We ran HSE06 on germanium-doped Hf₀.₇₅Zr₀.₂₅O₂ in the polar Pca2_1 phase, Ge on 3.12% of cation sites (no applied stress, random alloy modelled by one Hf₂₃Zr₈GeO₆₄ SQS, single-domain, axis convention: 1 the longest axis, 3 parallel to P on the fluorite-referenced branch) (remark: not checked against measurements) and found that its piezoelectric coefficient e33 is -1.48 C m⁻², its piezoelectric coefficient e31 is -2.32 C m⁻², its piezoelectric coefficient e32 is -1.57 C m⁻², its piezoelectric coefficient e15 is -0.45 C m⁻² and its piezoelectric coefficient e24 is 0.62 C m⁻².
When the reaction Rh(Me-amd)(CO)2* → Rh(CO)2* + Me-amd* on Rh(111) precovered with 23.5 B per nm² (1.57 nm² cell, Me-amd: N,N'-dimethylacetamidinate) is calculated with harmonic transition-state theory on rev-vdW-DF2 (remark: this method missed its lab check on clean surfaces' barriers; the surface itself rearranges; an adsorbed state may be short-lived; the layer has a lower arrangement that the search missed; the search may have missed a lower arrangement of the layer; DFT didn't follow the whole path; may be too fast, as any rise to the separated fragments isn't counted), the decadic logarithm of the forward rate coefficient in s⁻¹ at 200 °C is 8.0, the decadic logarithm of the forward rate coefficient in s⁻¹ at 300 °C is 9.0 and the decadic logarithm of the forward rate coefficient in s⁻¹ at 400 °C is 9.8.
We ran B3LYP-D4/C-PCM on the Ge-H bond cleavage of cluster GeH₂(SiH₃)-H (SiGe model) by H2O(aq) helped by NH₃ (reactants plus 3 explicit H2O, etchant conc. 1 M, direct non-adduct route) (remark: this method missed its lab check; ωB97M-V's barriers for Ge and SiGe are far above those from measured etch rates) and found that its Gibbs energy change at 25 °C on going from the structure at the foot of the ωB97M-V barrier to the one at its top is 150.3 kJ/mol.
When substitutional Fe on the In site at the P-core 90° Shockley partial in InP (indium monophosphide) (F4̄3m, #216) (Burgers vector 1/6⟨112⟩, line along ⟨110⟩, glide plane (111), core structure: glide set, with the double-period reconstruction, one defect per 16.7 Å of line) is calculated with r2SCAN, the shortest interatomic distance from Fe in the bulk crystal (charge state -1) is 2.38 Å, the Löwdin charge of Fe in the bulk, charge state -1 is 0.98 e and the m_Hirshfeld(Fe) in the bulk, q = -1 is 3.34 μ_B.
When an O atom (bonded to 1 In and 2 Ga; 2.92 Å from the defect) at interstitial H (charge +1; as a hydroxyl; nearest metals Ga at 2.5 Å, In at 2.6 Å, Ga at 2.7 Å, Ga at 2.8 Å and In at 3.2 Å) in amorphous indium-gallium oxide (1:2 In:Ga) is calculated with r2SCAN (remark: such values missed their lab check; a learned potential made the glass), the C_Q(¹⁷O) is 5.05 MHz and the asymmetry parameter of the nuclear quadrupole interaction is 0.32.
We ran r2SCAN on Bᵢ diffusion in Ta₂N (tantalum heminitride) (P3̄1m, #162) (ground state B on a N site with the N kicked out, highest saddle point for in-plane migration in (001), B coordinated by 6 Ta) and found that its QTAIM atomic charge q(B) is -1.23 e and its V_Bader(B) is 10.8 Å3.
We ran ωB97M(2) with measured sublimation enthalpies on the reaction Mo(PhEt)2(g) → Mo(s) + PhEt(g) + cyclo[C(CHCH2)CHCHCHCHCH](g) + H2(g) (PhEt: ethylbenzene) (remark: the same calculation in ωB97M-V missed its lab check) and found that its reaction enthalpy at 298 K is 0.24 eV.
We ran r²SCAN+rVV10 on α-quartz SiO2(10-10) with 7.6 vicinal silanols per nm², after adsorbing 1.5 HF per nm² (surface area of 1.31 nm² per cell) (remark: from a provisional projection) and found that its mean ICOHP per F-Si bond, added F with 1 Si neighbors is -8.80 eV and its mean F-Si bond order (ICOBI) for added F bonded to 1 Si is 0.64.
We ran TASK on an O vacancy with 2 N in place of 2 O beside it near the interface of amorphous Al2O3 on amorphous InGa3Zn2O8 (0.3 Å into the amorphous InGa3Zn2O8 from interface 1) (remark: one site in one model; shallow levels aren't counted; involves a charge at which two N have bonded as N2 or its anion; the defect moves or rebonds away from this site; includes a wider rearrangement of the stack) and found that its stable charge state q at E_F = E_V (amorphous InGa₃Zn₂O₈) is 6 e.
When the first intermediate in the aqueous cleavage of the Ge-Ge bond of Ge(OH)F2-GeH3 (a cluster model of germanium) by water (3 further explicit waters, in pure water, associative path; at this point: adduct) is calculated with B3LYP-D4/C-PCM, the Ge-Ge bond distance (bond to the leaving group) is 2.434 Å.
We ran optB88-vdW on rev-vdW-DF2 geometries on an ordered monolayer of the phosphonic acid C4H11O3P (R-PO(OH)2 → RPO3H* + ½ H2, R = butyl) on clean RuAl(110) surface (coverage 3.99 molecules nm⁻², 1 per surface cell) (remark: not checked against measurements; r2SCAN+rVV10's magnetism here may be an artefact) and found that its average reaction energy per adsorbate (uncoated surface and gas as reference, negative = favourable) is -2.48 eV.
When Na on Sr's site in Aurivillius-phase SrBi2Ta2O9 (Cmc21) (with the pure elements as reservoirs) is calculated with HSE06 (remark: not checked against measurements), the E_f(q = -1, E_F = E_VBM) is 5.49 eV.
When Tc on Zr's site in monoclinic ZrO2 (P21/c) (charge 0, spin 3/2, about C1 symmetry, nucleus: Zr with 7 O at 2.05 to 2.26 Å, 3.19 Å from the atom with the most spin) is calculated with r²SCAN on HSE06 geometries (remark: hardly checked against measurements for such a metal; the isotropic part lacks core polarization; in a test radical the isotropic part was over 25% off the all-electron value), the axial hyperfine parameter b of ⁹¹Zr (defined by A∥ = a + 2b) is -0.58 MHz.
We ran PBEsol on r²SCAN geometries on vacancy-mediated In diffusion in Ni₃Si (trinickel silicide) (Pm3̄m, #221) (from substitutional In on the Ni sublattice plus an Ni vacancy, the most stable pair having In on an Si site) (remark: not checked against measurements; the host rearranges differently round the pair and the lone vacancy) and found that its binding energy of the solute–vacancy pair (positive values mean binding) is 0.57 eV.
When Li substituting for Ga paired with Mg substituting for Ga in wurtzite gallium mononitride (charge -1, spin 1, about Cs symmetry, nucleus: Li with 4 N at 1.93 to 2.27 Å, part of the defect, 2.19 Å from the atom with the most spin) is calculated with HSE06, the ⁷Li Fermi contact coupling A_iso is -2.32 MHz, the ⁷Li dipolar hyperfine coupling T (A∥ = a_iso + 2T) is -1.71 MHz, the C_Q(⁷Li) is 0.36 MHz, the nuclear quadrupole coupling asymmetry η is 0.54, the site spin magnetisation (Voronoi-cell integration) is 0.068 electrons and the p contribution to the site's PAW-sphere spin magnetisation is 0.007 electrons.
We ran r²SCAN + T-matrix and Boltzmann transport on Er substituting for Si in 3C-carborundum (RTA solution at 300 K, charge-neutral centers with 1 unpaired electron, N_def = 1×10^20 cm^-3) (remark: this method missed its lab check; leaves out scattering by the defect's spin or reorientation; may not be converged in the phonon mesh) and found that its upper cutoff frequency for 50% of the cumulative phonon thermal conductivity is 6.2 THz and its phonon mean-free-path threshold below which 50% of heat conduction occurs is 85 nm.
We ran B3LYP-D4/C-PCM with no outer waters on aqueous [Hg(C3H2O4)2(H2O)]²⁻ (distorted seesaw, singlet, ligand bound by 3 carboxyl O; ligand, in any protonation state: malonate) and found that its bond length r(O-H) at the H bearing the most positive charge is 0.969 Å, its ZPE correction is 344.0 kJ/mol and its CN of Hg is 4.
When Cu substituting for Si at the coincidence interface of tetragonal WSi2(110) with Ta-terminated WC-type TaN(0001) (substituting on the most compressed Si site, one solute atom per 0.71 nm², matched at 4:9 surface cells, rotated by 0.2°, TaN strained by 3.1% and 2.3%) is calculated with r2SCAN (remark: not checked against measurements; an idealized interface, with no sites tried inside the TaN), the segregation energy E_seg (zero: solute substituting in bulk WSi₂, negative: bound) is 0.02 eV.
When one Co atom adsorbed on two Rh monolayers grown pseudomorphically on Cu(111) is calculated with r²SCAN+rVV10 (remark: this method missed its lab check on metal adatoms; probably depends on the cell's size; the slab's magnetism may be an artefact; the added element's arrangement is assumed), the adatom adsorption energy, E_ads = E(slab+atom) − E(slab) − E(atom) is -4.870 eV.
We ran CCSD(T)//ωB97X-D3(BJ) on gaseous CrOF4 (name: tetrafluorooxochromium) (remark: not checked against measurements; a large triples correction) and found that its adiabatic ionisation energy to the rearranged cation is 13.56 eV, its vertical EA is 4.97 eV, its adiabatic electron affinity is 5.36 eV and its E(neutral) − E(anion) at the anion's equilibrium geometry is 5.60 eV.
We ran HSE06 on r²SCAN geometries on an O atom (bonded to 2 Ga and 1 Zn; 2.94 Å from the defect) at interstitial H (charge -1; as H on metal; nearest metals Ga at 1.5 Å, Zn at 2.0 Å, Ga at 3.0 Å, Ga at 3.3 Å and Ga at 3.3 Å) in amorphous Ga-Zn oxide (Ga:Zn = 5:1) (remark: such values missed their lab check; a learned potential made the glass; usually not the lowest form at this charge; includes a lasting rearrangement of the glass) and found that its C_Q(¹⁷O) is 5.59 MHz.
When the reaction W-O + H2O → W-OH + H-O of one molecule with one W-O bond in a-WO₃ (W–O site (1.84 Å, chosen for a low product energy), transition state: attacked W bonded to 4 O, leaving O to 2 W, angle 122° relative to the bond) is calculated with r²SCAN+rVV10 (remark: a learned potential made the glass; other bonds change too; its cells are open ones, with large voids), the partial-Hessian imaginary frequency (remaining host atoms fixed) is 888 cm^-1, the d(W–O) between the attacked and leaving atoms is 2.21 Å, the r(W_attacked–O_molecule) is 2.02 Å, the distance d(O–H) between the molecule's O and the H being transferred is 1.24 Å and the r(leaving O···transferred H) is 1.18 Å.
When an O atom (neighbours Ga at 1.92 Å (which has 5 O), Zn at 2.07 Å (4 O), In at 2.12 Å (4 O), Zn at 2.25 Å (5 O); 3.31 Å from the defect) at an O vacancy (charge 0; the missing O was bonded to 3 In; nearest metals In at 1.9 Å, In at 1.9 Å, In at 2.3 Å, Zn at 3.5 Å and Zn at 3.5 Å) in amorphous mixed oxide of indium, gallium and zinc in the atomic proportions 3:1:2 is calculated with r²SCAN with half a core hole (remark: such values missed their lab check; a learned potential made the glass), the ΔE_onset (O K-edge XAS, relative to the same atom without the defect) is -0.75 eV and the O K-edge absorption centroid shift relative to the same atom without the defect is -0.02 eV.
When V_N + Cl near the SiO₂/GaN(11̄00) interface (depth in GaN = 0.5 Å, relative to interface 1) is calculated with TASK (remark: one site in one model; includes a wider rearrangement of the stack; its depth differs with its charge; the same calculation in HSE06 missed its lab check), the ε(+2/0) − E_VBM, GaN is 1.77 eV.